Computed values

Within MS1, Bi2As3P3S12 (space group No. 6) (remark: doubtful: it includes the strain energy of another functional's geometry) is found to have an alloy formation enthalpy from the P21/m parent compounds BiAs3S6 and BiP3S6 of 2.517 meV/atom.
Within DFT-LDA, BiAs2PS6 (space group Pm) (remark: doubtful: it includes the strain energy of another functional's geometry) is found to have an alloy formation enthalpy from the P21/m parent compounds BiAs3S6 and BiP3S6 of -0.302 meV/atom.